Calculated properties

We ran PBEsol on monoclinic Rb<sub>6</sub>Fe<sub>2</sub>O<sub>5</sub> (Cm) and found that its magnetic moment per atom is 0.00 μB per atom.
We ran HSE06 on trigonal Mg<sub>3</sub>Nb<sub>6</sub>O<sub>11</sub> (P-3m1) ((0001)-plane biaxial strain: -0.75%) and found that its lattice strain perpendicular to the (0001) planes is 0.547 %.
When monoclinic CrSi (P2<sub>1</sub>/c) (uniaxially strained by -3% along [100], zero transverse strain) is calculated with rSCAN, the density of states within about 0.2 eV of the Fermi energy is 0.562 states/eV per atom.
When SiH3F2NOS (P-1) (at 0.5 GPa) is calculated with B1WC, the calculated E<sub>g</sub> (direct) is 7.149 eV.
We ran optB88-vdW on tetragonal Pb<sub>3</sub>BeS<sub>4</sub> (P4/mmm) and found that its hole effective mass (harmonic mean over directions) is 0.253 m_0.
When β-CuCNS (R3m) (uniaxial strain ∥ [11-20]: -1.6%) is calculated with r2SCAN (remark: doubtful), the m<sub>e</sub>* is 1.60 m_0.
We ran mBEEF on orthorhombic Fe<sub>5</sub>In (Cmmm) (remark: doubtful: the average over energy may be far from the value at the Fermi level itself, and can even change the other way) and found that its density of states within about 0.2 eV of the Fermi energy is 0.528 states/eV per atom.
When triclinic YBrClI (P-1) (uniaxial strain ∥ [010]: -1%) is calculated with MS1, the calculated E<sub>gap</sub> is 3.02 eV.
We ran PBEsol on tetragonal ordered PbSnS<sub>0.5</sub>Se<sub>1.5</sub> (P4mm) (remark: without LO-TO splitting) and found that its ω<sub>max</sub>(Γ) is 164 cm⁻¹.
We ran TASK on trigonal CuScSe<sub>2</sub> (P3m1) and found that its hole effective mass (harmonic mean over directions) is 0.416 m_0.
When rhombohedral HgGaN<sub>3</sub>O<sub>6</sub> (R3) is calculated with PBEsol, the m<sub>e</sub>* is 0.43 m_0.
When MoS2 (R-3m) is calculated with r²SCAN+D3(BJ), the volumetric mass density is 4.993 g/cc, the average distance from each atom to its closest neighbor is 2.415 Å, the unit cell dimension a is 3.192 Å, the length of lattice vector c is 18.11 Å and the Mo-site bond length averaged over the 6 nearest neighbours is 2.415 Å. As measured, MoS2 (hexagonal, P63/mmc) has a density of 5060 kg/m³ (298 K).
When Pd7Ge (Fm-3m) is calculated with PET-OMAD-S (machine-learned potential), the speed of sound (longitudinal, polycrystalline) is 4.484 km/s, the aggregate shear-wave velocity V<sub>S</sub> is 1.833 km/s and the θ<sub>D</sub> from the mean sound velocity is 253.4 K.
We ran PET-OMat-S (machine-learned potential) on TiTaCo3Ir (R3m) and found that its E<sub>f</sub> is -0.35 eV per atom.
We ran r2SCAN on LaY4 (I4/m) and found that its aggregate shear-wave velocity V<sub>S</sub> is 1.867 km/s and its θ<sub>D</sub> from the mean sound velocity is 191.3 K.
When tetragonal CSe<sub>2</sub> (P4<sub>2</sub>/mnm) (P = 0.5 GPa) is calculated with TM (remark: doubtful), the m<sub>e</sub>* is 0.88 m_0.
When tetragonal Sr<sub>2</sub>Pt<sub>3</sub>LiSb<sub>4</sub> (P-4m2) is calculated with PBEsol, the atomic volume is 23.1 A^3/atom.
We ran r²SCAN+rVV10 on orthorhombic Sc<sub>3</sub>CoAg<sub>2</sub> (Cmmm) ((001)-plane biaxial strain: -1.2%) and found that its atomic volume is 17.9 A^3/atom.
When monoclinic ordered W<sub>0.25</sub>Mo<sub>0.75</sub>S<sub>0.25</sub>Se<sub>1.75</sub> (Pm) is calculated with vdW-DF2, the atomic volume is 23.0 A^3/atom.
When monoclinic Mg<sub>3</sub>Cd<sub>2</sub>HgTe<sub>6</sub> (Cm) is calculated with GLLB-SC, the m<sub>e</sub>* is 0.14 m_0.
When rhombohedral VTi<sub>5</sub>ZrN<sub>7</sub> (R3m) is calculated with LDA, the density of states within about 0.4 eV of the Fermi energy is 0.451 states/eV per atom.
When Ti2GeN (P63/mmc) is calculated with LDA (remark: doubtful: it includes the strain energy of another functional's geometry), the E<sub>f</sub> is -1.60 eV per atom.
We ran HSE06 on Zn4S2SeTe (Ama2) and found that its volumetric mass density is 4.828 g/cc, its average distance from each atom to its closest neighbor is 2.403 Å, its unit cell dimension a is 8.034 Å, its lattice constant b is 8.035 Å and its length of lattice vector c is 11.34 Å.
When Ne (Fm-3m) is calculated with rVV10, the atomic volume is 18.1 A^3/atom.